Hf3S4Te2 (C2/m) by rVV10 -> shortest bond length from Hf to its first coordination sphere 2.516 Å, distance from hafnium to the furthest atom in its first coordination sphere 2.886 Å
Al3BN4 (P-43m) by DFT-HSE06 -> volume per atom 9.2 A^3/atom
gallium aluminum phosphide Ga3Al4P7 (I-4m2) by DFT (LDA) (remark: doubtful: it includes the strain energy of another functional's geometry) -> formation energy per atom -0.52 eV atom⁻¹
C6GeSi3 (Cm), at 10 gigapascals by v2-sregTM -> calculated band gap 0.00 eV
LuAlBr4Cl2 (C2) by HSE06+BSE (remark: doubtful) -> binding energy of the lowest Q = 0 exciton 1.060 eV, lowest optically allowed excitonic transition energy 4.189 eV, index of refraction n at a wavelength of 589 nm accounting for electron-hole attraction 2.003
MgAg2Zn3 (P6/mmm) by DFT-PBEsol -> DOS within ~0.2 eV of EF 0.295 states/eV per atom, arithmetic mean of the Voigt and Reuss shear moduli 42.22 GPa, polycrystalline Young's modulus (Hill) 109.5 GPa, elastic stiffness coefficient c11 143.0 GPa, elastic stiffness coefficient c12 56.83 GPa, elastic stiffness coefficient c13 58.00 GPa
ScBiO4 (Cmmm) by DFT-PBEsol (remark: without LO-TO splitting) -> highest optical phonon frequency at Γ 668 cm-1
Hf-Ru compound Hf2Ru (I4/mmm) by DFT-r2SCAN -> bulk resistivity × MFP, basal plane 8.172 10⁻¹⁶ Ω m², ρ0λ along c 19.49 10⁻¹⁶ Ω m²
Cd4MgS3Te2 (R3m) by SevenNet-0+D3(BJ) (machine-learned potential) -> elastic stiffness coefficient c44 8.63 GPa, Poisson's ratio (Hill) 0.392, polycrystalline P-wave velocity 3.581 km/s, transverse acoustic velocity vT in polycrystalline form 1.508 km/s, θD from elastic constants 167.0 K
Rb4AuCl3 (Pm-3m) by PBEsol0 -> calculated minimum direct band gap 5.024 eV
Ti2CuNi3Al2 (P-4m2) by DFT (LDA) -> calculated band gap 0.00 eV
scheelite-type barium tungstate (I41/a), ε_biax = +1% in the (001) plane by DFT-r2SCAN -> lattice parameter a 5.701 Å, c 12.55 Å, crystallographic density Dx 6.271 g/cm^3, average nearest-neighbour interatomic distance 1.944 Å, shortest bond length from Ba to its first coordination sphere 2.741 Å, distance from barium to the furthest atom in its first coordination sphere 2.821 Å [measured: unstrained BaWO4 (tetragonal, I41/a): a = 5.64, c = 12.7 Å, density 6.4 g/cm³]
magnesium zinc telluride Mg5ZnTe6 (P-31m), ε_[0001] = +2%, uniaxial by PET-MAD-S 1.6 (machine-learned potential) -> lowest optical phonon frequency at Γ (imaginary shown as negative) 36.01 cm-1
Au3F5HLi3 (Cm) by r²SCAN+D3(BJ) (remark: doubtful: it includes the strain energy of another functional's geometry) -> mixing energy relative to LiAuH2 and LiAuF2 in the R-3m structure -52.56 meV atom⁻¹
CrB-type calcium monosilicide (Cmcm) by DFT-PBEsol -> incompressibility 57 GPa
Hf-Sc-Co-Ni compound HfScCoNi (Amm2) by DFT-PBEsol (remark: without LO-TO splitting) -> highest optical phonon frequency at Γ 251 cm-1